Calculated properties

PET-OMat-S (machine-learned potential) run on O8SiSnZn4 (#82), (110) plane strained biaxially by -1.5% (remark: without LO-TO splitting) finished: highest Γ-point phonon frequency = 843 cm^-1
SevenNet-0 (machine-learned potential) run on Ge3Se4Sn (#65) (remark: without LO-TO splitting) finished: highest Γ-point phonon frequency = 150 cm^-1